{"compound": "MnCd₂ZnO₄", "space_group": "P3m1", "method": "PBEsol", "density [g cm⁻³]": 5.962, "average nearest-neighbour interatomic distance [Å]": 2.046, "length of lattice vector a [Å]": 3.432, "length of lattice vector c [Å]": 11.17, "average of the 4 shortest interatomic distances from the Mn site [Å]": 2.024}
{"compound": "RuCuAl₂", "space_group": "P4/mmm", "method": "TPSS", "remark": "doubtful: it includes the strain energy of another functional's geometry", "formation enthalpy [eV atom⁻¹]": -0.51}
{"compound": "tetragonal BaTiO₃", "system": "biaxial ε∥ = +1%, (001) plane", "method": "GW (G0W0 from LDA)", "calculated lowest direct bandgap [eV]": 3.654, "measured": "unstrained BaTiO3 (P4mm): smallest direct gap = 3.05 eV (298 K, optical absorption)"}
{"compound": "ScTeCl", "system": "two-dimensional crystal, uniaxial Δa/a0 = -1%, with a the shortest lattice vector", "method": "PW91", "VBM depth below vacuum [eV]": 7.01}
{"compound": "SnMgSe₂", "space_group": "P4mm", "system": "under 3 GPa", "method": "HSE06", "calculated band-gap energy [eV]": 0.00}
{"compound": "TaNbSe5", "space_group": "I4mm", "method": "revPBE", "DOS within ~0.2 eV of EF [states/eV per atom]": 0.537}
{"compound": "Ca₄GeBr₄", "space_group": "P4̄3m", "method": "PBEsol", "calculated lowest direct bandgap [eV]": 0.367}
{"compound": "PbSnO₃", "space_group": "Pca2₁", "method": "vdW-DF2", "remark": "doubtful", "hole effective mass (harmonic mean over directions) [m_0]": 1.899}
{"compound": "Sb₂SeTe₂", "system": "two-dimensional crystal", "method": "PBE", "VBM depth below vacuum [eV]": 4.74}
{"compound": "B2 LiBr", "method": "LDA", "calculated lowest direct bandgap [eV]": 3.580, "measured": "LiBr (NaCl structure, Fm-3m): band gap = 7.6 eV"}
{"compound": "half-Heusler MnPtSb", "method": "r2SCAN", "net magnetization [μB per atom]": 1.38, "measured": "saturation moment per atom = 1.32 μB (ground state)"}
{"compound": "TiTa₂NbO₈", "space_group": "Cmm2", "method": "PET-OMat-S (machine-learned potential)", "lowest ω_opt(Γ) (< 0 if imaginary) [cm⁻¹]": 77.66}